First-principles data

At the r2SCAN level, Ti₃Hf₂Nb₃Si₈ in Pmm2 shows a theoretical band gap E_g of 0.00 eV.